| Formula | Symmetry | Case | Method | Remark | Result |
|---|---|---|---|---|---|
| Br2IIn | Cm | - | rVV10 | - | isotropic shear modulus μ (Hill approximation) 7.74 GPa; VRH Young's modulus 19.76 GPa; maximum zone-centre vibrational frequency of the computational cell 177.2 1/cm; ν_VRH 0.276 |
| Ca2OTe | P4/nmm | - | GW (G0W0@HSE06) | - | computed smallest direct gap 3.565 eV |
| AgBa2 | Amm2 | - | HSE06 hybrid DFT | - | computed band gap 0.00 eV |
| AsO4Sb | I41/a | - | HSE06+BSE | - | 589 nm refractive index with excitonic contributions included 2.528 |
| AlCoNiTi | F-43m | - | WC | - | computed band gap 0.00 eV |
| CsK2P2RbZn | R3m | - | DFT-LDA | - | hole eff. mass (directional harmonic avg.) 1.325 m0; isotropic shear modulus μ (Hill approximation) 6.96 GPa; VRH Young's modulus 18.63 GPa; C11 30.88 GPa; C12 11.94 GPa |
| ordered CdS0.6Te0.4 | I-4m2 | - | MACE-MPA-0 (machine-learned potential) | - | average volume per atom 30.1 A^3/atom |
| C4Mo2NbTi | Pmm2 | - | GGA-PBEsol | - | Debye temperature ΘD from the average sound velocity 778.1 K |
| antiperovskite Co3InN | - | - | r2SCAN meta-GGA | - | electronic density of states near the Fermi level (within about 0.2 eV) 0.331 states/eV per atom; spin polarization near the Fermi level -48.27 %; largest local spin magnetic moment μ_spin 1.104 μ_B |
| ordered Cd0.25Zn0.75Se | R3m | ε_biax = +1.2% in the (11-20) plane | r2SCAN meta-GGA | - | min. optical phonon freq. at Γ (imag. as negative) 34.56 1/cm |
| Li2Na2P2Sr | R-3m | - | GGA-PBEsol | - | electron effective mass 0.39 m0 |
| Al4Pt | R-3m | cell parameters taken from NiAl4 | HISS | without LO-TO splitting | top zone-centre optical mode 435 1/cm |
| Cu2Ga2YZr | P-6m2 | - | DFT-LDA | - | average volume per atom 17.0 A^3/atom |
| AuOsRuSc3 | I4/mmm | - | vdW-DF2 | doubtful: it includes the strain energy of another functional's geometry | formation enthalpy -0.72 eV per atom |
| OsBi2 | Pnnm | - | r2SCAN meta-GGA | - | formation enthalpy 0.37 eV per atom |
| ordered Sn0.125Ge0.625Si0.25 | P3m1 | - | PET-OMat-S (machine-learned potential) | - | formation enthalpy 0.06 eV per atom |
| LaMo2Si2C | P4/mmm | +1.6% uniaxial strain along [110] | GGA-PBEsol | - | electronic density of states near the Fermi level (within about 0.2 eV) 0.470 states/eV per atom; strain energy Es 3.218 meV atom⁻¹; σ (uniaxial, tension positive) 3.946 GPa |
| K2S4SrZn2 | C2/m | - | r2SCAN+SOC | - | formation enthalpy -1.46 eV per atom |
| SrCaPt3Zn | R3m | - | HSE06 hybrid DFT | - | min. optical phonon freq. at Γ (imag. as negative) 81.18 1/cm |
| BaZnO2 | P3121 | - | r2SCAN+D3(BJ) | without LO-TO splitting | top zone-centre optical mode 637 1/cm |
| Cl6GeRbSc | P312 | - | BLYP | without LO-TO splitting | top zone-centre optical mode 278 1/cm |
| Al3BNP3 | Cm | - | MS2 | - | electron effective mass 0.25 m0 |
| As2MoV | P-3m1 | cell parameters taken from VMoP2 | GGA-PBEsol | - | electronic density of states near the Fermi level (within about 0.2 eV) 0.490 states/eV per atom; ⟨vF⟩ 3.838 10⁵ m/s; directionally averaged bare plasma frequency 4.079 eV; in-plane Drude plasma frequency 3.949 eV; Drude plasma energy ħω_p along the c axis 4.326 eV; directionally averaged resistivity–mean free path product 13.22 10⁻¹⁶ Ω m² |
| C2Co4CuFeSc2 | I4/mmm | - | PBEsol+SOC | doubtful: the cell and its end members may not have kept one structure | formation energy referenced to the P4/mmm phases of ScFeCo2C and ScCuCo2C -6.141 meV atom⁻¹ |